{"formula": "V6CuPd", "sg": "Pm-3", "xc": "BEEF-vdW", "DOS within ~0.2 eV of E_F [states/eV per atom]": 1.572}
{"formula": "Si3C2", "sg": "Cm, monoclinic", "case": "biaxially strained by -0.8% in the (001) plane", "xc": "DFT-r2SCAN", "DOS within ~0.2 eV of E_F [states/eV per atom]": 0.130, "strain energy per atom [meV per atom]": 1.392, "mean in-plane stress σ_∥ (positive = tensile) [GPa]": -2.377}
{"formula": "Co3PtMn4", "sg": "Im-3m, cubic", "xc": "DFT-PBEsol", "DOS within ~0.2 eV of E_F [states/eV per atom]": 0.694, "spin polarisation of the electronic states near the Fermi level [%]": 79.26, "G_VRH [GPa]": 102.7, "Hill-averaged Young's modulus [GPa]": 265.1, "C11 [GPa]": 302.7, "C12 [GPa]": 166.0}
{"formula": "YPd", "sg": "Cmcm, orthorhombic", "case": "+2.4% [010] uniaxial strain, lateral dimensions fixed", "xc": "TPSS", "DOS within ~0.2 eV of E_F [states/eV per atom]": 0.710, "average band velocity magnitude at E_F [10⁵ m/s]": 4.623}
{"formula": "Nb2ZnC", "sg": "P63/mmc", "case": "-1% biaxial strain in the (10-10) plane", "xc": "SCAN+rVV10", "DOS within ~0.2 eV of E_F [states/eV per atom]": 0.331}
{"formula": "Co3Si", "sg": "Pm-3m", "case": "+0.75% biaxial strain in the (111) plane", "xc": "MGGAC", "DOS within ~0.2 eV of E_F [states/eV per atom]": 1.291, "average band velocity magnitude at E_F [10⁵ m/s]": 2.472, "spin polarisation of the electronic states near the Fermi level [%]": -67.39, "maximum site-projected spin moment [μ_B]": 1.656}
{"formula": "Ga2SeTe2", "sg": "R-3m, rhombohedral", "case": "at the lattice parameters of Sb2SeTe2", "xc": "r²SCAN+rVV10", "DOS within ~0.2 eV of E_F [states/eV per atom]": 0.477}
{"formula": "VWO5", "sg": "Amm2", "xc": "SCAN", "DOS within ~0.2 eV of E_F [states/eV per atom]": 0.192, "spin polarisation of the electronic states near the Fermi level [%]": 85.57, "maximum site-projected spin moment [μ_B]": 0.976}